When BaPoO<sub>3</sub> in R-3c, No. 167 is calculated with DFT (r2SCAN), the computed band gap is 0.00 eV.